hcp osmium; SCAN (remark: doubtful); density of states within about 0.2 eV of the Fermi level 0.530 states/eV per atom
Mn3FePd3Ni (#44), +3% uniaxial strain parallel to [100]; PBE (remark: not the ground state); net moment 2.1 μB per atom
ordered Cd0.5Hg0.5S (#156); B3LYP; computed smallest direct gap 1.356 eV
Ba2PbSnF8 (P4mm); PBE+D3(BJ); energy of formation -3.1 eV per atom